DFT results

When wurtzite AlN with Sc on 50% of the cation sites, with the dopants filling whole columns along c (stress-free, Al24Sc24N48 cell, single domain) is calculated with hybrid DFT (HSE06), the piezoelectric constant e31 is -0.86 C/m², the piezoelectric constant e15 is -0.15 C/m² and the thin-film piezoelectric stress constant e31,f (clamped) is -4.55 C/m².

When Be and Zr co-doped wurtzite AlN (12.5% and 12.5% of cation sites, respectively) (stress-free, Al36Be6Zr6N48 SQS supercell, one configuration, monodomain) is calculated with DFT (LDA) (remark: not checked against measurements; linear only in small strains), the piezoelectric constant e31 is -0.82 C/m², the piezoelectric constant e15 is -0.28 C/m² and the thin-film piezoelectric stress constant e31,f (clamped) is -2.00 C/m².